Computed values

We ran HSE06-D3(BJ)//r2SCAN+rVV10 with a ωB97M-V cluster correction on the etch step (*Ge)3GeBr + H2O(g) → (*Ge)2GeBr(OH) + *GeH (H2O breaking the Ge-Ge back bond) on Ge(111):Br with one Br per top Ge (simulation cell with a 1.25 nm² cross-section parallel to the surface) (remark: not checked against measurements) and found that its adsorption energy before reaction (negative if bound) is -0.13 eV and its reaction energy (from the separated reactants to the product) is 1.38 eV. We ran r2SCAN+rVV10 on the etch step (*O)SiF3 + HCl(g) → *OH + SiClF3(g) (HCl breaking the last Si-O back bond; once the site has reacted with 2 HF) on α-quartz SiO2(10-10) with 7.6 vicinal silanols per nm² (1.31 nm² cell) (remark: not checked against measurements) and found that its adsorption energy before reaction (negative if bound) is -0.44 eV, its reaction energy (from the separated reactants to the separated products) is 0.33 eV, its reaction energy (from the separated reactants to the adsorbed products, before desorption) is 0.01 eV and its desorption energy of the gaseous product is 0.32 eV.